First-principles data

compound & system & method & remark & Hf 4f7/2 binding energy (referenced to the vacuum level of the adsorbate-free surface, calibrated to one measured line) [eV] \\
\hline
OH-terminated m-HfO$_{2}$(001) (7.6 bridging OH nm⁻²) & surface Hf atom (bonded to 6 O, and to N of the adsorbate; 1.2 Å below the adsorbate-free surface's top heavy atom) beside intact adsorbed NF3, areal coverage of 0.95 per square nanometer & r2SCAN ΔSCF on r2SCAN+rVV10 geometries & its lab check passed, but had no case like this; its calibration, in a metal, may not carry over; at best metastable, as a reacted form is lower; less sure for a transition metal in a compound & 21.42 \\